Calculated properties

ordered In<sub>0.5</sub>Ga<sub>0.5</sub>Sb (space group No. 166) / revPBE+D3(BJ) (remark: doubtful: it includes the strain energy of another functional's geometry) / formation energy: 0.01 eV per atom